Calculated properties

Q: What does LAK on r2SCAN geometries give for an O atom (bonded to 1 In and 2 Ga; 3.01 Å from the defect) at an O vacancy (charge 0; the missing O was bonded to 1 In, 1 Ga and 1 Zn; nearest metals Ga at 1.6 Å, Zn at 1.7 Å, In at 2.3 Å, In at 3.0 Å and Zn at 3.1 Å) in amorphous In-Ga-Zn oxide (In:Ga:Zn = 4:2:3) (remark: such values missed their lab check; a learned potential made the glass)?
A: The quadrupole coupling C_Q of ¹⁷O is 4.97 MHz.

Task: estimate the r2SCAN meta-GGA result for an O atom (bonded to 1 In and 2 Ga; 3.11 Å from the defect) at an O vacancy (charge 0; the missing O was bonded to 2 In and 1 Ga; nearest metals Ga at 1.6 Å, In at 1.7 Å, In at 2.2 Å, Zn at 2.7 Å and Ga at 2.7 Å) in amorphous indium gallium zinc oxide with an atomic ratio of In:Ga:Zn = 1:3:2 (remark: such values missed their lab check; a learned potential made the glass).
Answer: quadrupole coupling C_Q of ¹⁷O 6.05 MHz and field-gradient asymmetry η 0.40

Task: estimate the LAK on r2SCAN geometries result for an O atom (bonded to 2 In and 2 Zn; 3.49 Å from the defect) at an O vacancy holding one H (charge +1; as H on metal; the missing O was bonded to 3 In and 1 Zn; nearest metals In at 2.1 Å, In at 2.2 Å, Zn at 2.4 Å, In at 2.8 Å and In at 3.4 Å) in amorphous indium gallium zinc oxide with an atomic ratio of In:Ga:Zn = 10:1:1 (remark: such values missed their lab check; a learned potential made the glass).
Answer: quadrupole coupling C_Q of ¹⁷O 1.80 MHz

Task: estimate the r2SCAN meta-GGA result for an O atom (bonded to 1 Ga and 3 Zn; 3.25 Å from the defect) at interstitial H (charge +1; as a hydroxyl; nearest metals Zn at 2.2 Å, Ga at 2.4 Å, Zn at 2.6 Å, Zn at 2.7 Å and In at 2.7 Å) in amorphous InGaZnO4 (cooled at 270 K/ps) (remark: such values missed their lab check; a learned potential made the glass).
Answer: quadrupole coupling C_Q of ¹⁷O -3.15 MHz and field-gradient asymmetry η 0.27

Q: What does LAK on r2SCAN geometries give for an O atom (bonded to 4 In at 2.22 to 2.31 Å) in amorphous indium-gallium oxide (3:1 In:Ga) (pristine, quenched model 1) (remark: such values missed their lab check; a learned potential made the glass)?
A: The quadrupole coupling C_Q of ¹⁷O is 1.31 MHz.

Q: What does r2SCAN with semicore states give for an O atom (bonded to 1 Ga and 3 Zn at 1.87 to 2.16 Å) in amorphous indium gallium zinc oxide with an atomic ratio of In:Ga:Zn = 1:1:4 (pristine, quenched model 3) (remark: such values missed their lab check; a learned potential made the glass; the sign means little, as η is near 1)?
A: The quadrupole coupling C_Q of ¹⁷O is 2.46 MHz.

Task: estimate the r2SCAN meta-GGA result for an O atom (bonded to 2 In and 1 Ga; 3.45 Å from the defect) at interstitial H (charge -1; as a hydroxyl; nearest metals Ga at 2.4 Å, In at 2.8 Å, In at 2.9 Å, In at 3.1 Å and Ga at 3.1 Å) in amorphous indium gallium zinc oxide with an atomic ratio of In:Ga:Zn = 3:2:1 (remark: such values missed their lab check; a learned potential made the glass; metals trap two of the electrons, and in HSE06 such forms are almost never as stable as charge +1; includes a lasting rearrangement of the glass).
Answer: quadrupole coupling C_Q of ¹⁷O 4.99 MHz and field-gradient asymmetry η 0.51

Task: estimate the r2SCAN meta-GGA result for an O atom (bonded to 1 In and 2 Ga at 1.85 to 2.28 Å) in amorphous indium-gallium oxide (1:2 In:Ga) (pristine, quenched model 1) (remark: such values missed their lab check; a learned potential made the glass).
Answer: quadrupole coupling C_Q of ¹⁷O 4.37 MHz and field-gradient asymmetry η 0.67

Q: What does LAK on r2SCAN geometries give for an O atom (bonded to 3 Ga; to 4 Ga without the defect; 3.07 Å from the defect) at interstitial H (charge +1; as a hydroxyl; nearest metals Ga at 2.2 Å, Ga at 2.3 Å, Ga at 2.6 Å, Ga at 2.9 Å and Ga at 2.9 Å) in amorphous Ga2O3 (remark: such values missed their lab check; a learned potential made the glass; includes a lasting rearrangement of the glass)?
A: The quadrupole coupling C_Q of ¹⁷O is 2.95 MHz.

Task: estimate the r2SCAN with semicore states result for an O atom (bonded to 2 In and 1 Zn at 1.96 to 2.07 Å) in amorphous indium gallium zinc oxide with an atomic ratio of In:Ga:Zn = 4:1:1 (pristine, quenched model 2) (remark: such values missed their lab check; a learned potential made the glass).
Answer: quadrupole coupling C_Q of ¹⁷O 5.41 MHz

Task: estimate the r2SCAN meta-GGA result for an O atom (bonded to 3 Ga; 3.25 Å from the defect) at an O vacancy (charge +2; the missing O was bonded to 1 Ga and 3 Zn; nearest metals Zn at 2.2 Å, Ga at 2.5 Å, Zn at 2.6 Å, Zn at 2.7 Å and Zn at 3.4 Å) in amorphous indium gallium zinc oxide with an atomic ratio of In:Ga:Zn = 1:3:6 (remark: such values missed their lab check; a learned potential made the glass; the sign means little, as η is near 1).
Answer: quadrupole coupling C_Q of ¹⁷O 5.78 MHz and field-gradient asymmetry η 0.90

Task: estimate the r2SCAN meta-GGA result for an O atom (bonded to 1 In and 2 Ga at 1.82 to 2.06 Å) in amorphous indium-gallium oxide (1:1 In:Ga) (pristine, quenched model 4) (remark: such values missed their lab check; a learned potential made the glass).
Answer: quadrupole coupling C_Q of ¹⁷O 6.05 MHz and field-gradient asymmetry η 0.54

Q: What does HSE06 on r2SCAN geometries give for an O atom (bonded to 1 In and 3 Zn; 2.53 Å from the defect) at interstitial H (charge -1; as H on metal; nearest metals Zn at 1.6 Å, In at 1.9 Å, Zn at 2.4 Å, Zn at 2.7 Å and In at 2.8 Å) in amorphous In-Zn oxide (In:Zn = 1:1) (remark: such values missed their lab check; a learned potential made the glass; usually not the lowest form at this charge)?
A: The quadrupole coupling C_Q of ¹⁷O is -1.97 MHz.

Task: estimate the LAK on r2SCAN geometries result for an O atom (bonded to 2 In and 2 Zn at 1.95 to 2.20 Å) in amorphous indium-zinc oxide (1:3 In:Zn) (pristine, quenched model 1) (remark: such values missed their lab check; a learned potential made the glass).
Answer: quadrupole coupling C_Q of ¹⁷O 2.78 MHz

Task: estimate the LAK on r2SCAN geometries result for an O atom (bonded to 3 Ga at 1.85 to 1.91 Å) in amorphous gallium-zinc oxide (5:1 Ga:Zn) (pristine, quenched model 2) (remark: such values missed their lab check; a learned potential made the glass).
Answer: quadrupole coupling C_Q of ¹⁷O 5.56 MHz

Q: What does r2SCAN with semicore states give for an O atom (bonded to 3 In at 2.01 to 2.10 Å) in In2O3 with an amorphous structure (pristine, quenched model 1) (remark: such values missed their lab check; a learned potential made the glass)?
A: The quadrupole coupling C_Q of ¹⁷O is 6.38 MHz.

Q: What does HSE06 on r2SCAN geometries give for an O atom (neighbours Zn at 1.92 Å (which has 4 O), In at 2.03 Å (6 O), In at 2.13 Å (6 O); 3.4 Å from the defect) at an O vacancy (charge 0; the missing O was bonded to 2 In and 2 Zn; nearest metals In at 1.3 Å, In at 1.8 Å, Zn at 2.3 Å, Zn at 2.7 Å and Ga at 3.5 Å) in amorphous indium gallium zinc oxide with an atomic ratio of In:Ga:Zn = 2:1:1 (remark: such values missed their lab check; a learned potential made the glass; includes a lasting rearrangement of the glass)?
A: The quadrupole coupling C_Q of ¹⁷O is 5.31 MHz and the field-gradient asymmetry η is 0.60.

Task: estimate the r2SCAN with semicore states result for an O atom (bonded to 4 Zn at 1.94 to 1.99 Å) in amorphous indium gallium zinc oxide with an atomic ratio of In:Ga:Zn = 3:1:2 (pristine, quenched model 3) (remark: such values missed their lab check; a learned potential made the glass; the sign means little, as η is near 1).
Answer: quadrupole coupling C_Q of ¹⁷O 0.65 MHz

Task: estimate the LAK on r2SCAN geometries result for an O atom (bonded to 3 In and 1 Zn; 3.12 Å from the defect) at an O vacancy holding one H (charge -1; as H on metal; the missing O was bonded to 3 In; nearest metals In at 1.8 Å, In at 1.9 Å, In at 2.1 Å, Ga at 3.5 Å and In at 3.7 Å) in amorphous indium gallium zinc oxide with an atomic ratio of In:Ga:Zn = 3:1:1 (remark: such values missed their lab check; a learned potential made the glass; it may ionize in a larger cell; metals trap two of the electrons, and in HSE06 such forms are almost never as stable as charge +1).
Answer: quadrupole coupling C_Q of ¹⁷O -0.99 MHz

Task: estimate the LAK on r2SCAN geometries result for an O atom (of a hydroxyl; neighbours Zn at 2.10 Å (which has 4 O), In at 2.28 Å (5 O), In at 2.36 Å (6 O); H at 0.998 Å; 1.0 Å from the defect) at interstitial H (charge +1; as a hydroxyl; nearest metals Zn at 2.5 Å, In at 2.6 Å, In at 2.7 Å, In at 3.1 Å and Ga at 3.2 Å) in amorphous In-Ga-Zn oxide (In:Ga:Zn = 5:1:6) (remark: such values missed their lab check; a learned potential made the glass).
Answer: quadrupole coupling C_Q of ¹⁷O -4.24 MHz and field-gradient asymmetry η 0.46